Computed values

| compound | case | method | remark | result |
|---|---|---|---|---|
| melt-quenched amorphous InGaZnO₄ (quench rate 270 K/ps) | O atom (of those within 4 Å) whose 1s level changes most at an O vacancy (charge +2) | LAK on r2SCAN geometries | such values missed their lab check; a learned potential made the glass; some sites aren't minima in HSE06; some sites include a lasting rearrangement of the glass | site-averaged magnitude of C_Q for ¹⁷O coordinated to 1 In and 2 Ga (6 sites) 5.18 MHz; size of the quadrupole coupling C_Q of ¹⁷O (mean over the 5 sites where it's bonded to 1 In, 1 Ga and 2 Zn) 2.91 MHz |
| a-InGaZnO (In:Ga:Zn = 2:1:2) | hydroxyl's O at an O vacancy holding two H (charge +2) | DFT (r2SCAN) | such values missed their lab check; a learned potential made the glass; some sites aren't minima in HSE06 | mean absolute ¹⁷O NQCC (C_Q) of 4 oxygen sites 4.34 MHz; minimum absolute nuclear quadrupole coupling constant C_Q of oxygen-17 among 4 sites 3.42 MHz; 4-site maximum of the magnitude of C_Q = eQV_zz/h for O-17 4.97 MHz; standard deviation (1σ) of the magnitude of the ¹⁷O quadrupolar coupling constant C_Q over 4 sites 0.67 MHz |